TASK run on Si dangling bond (backed by two N and one O) with Al in place of the Si near the interface of SiO2 on Si3N4, 0.7 Å from interface 2 on the amorphous Si3N4 side (remark: one site in one model; one charge is only metastable; the glass itself may hold the carrier; the same calculation in HSE06 missed its lab check) finished: thermodynamic transition level ε(-1/-2) relative to the valence band maximum of amorphous Si3N4 = 4.78 eV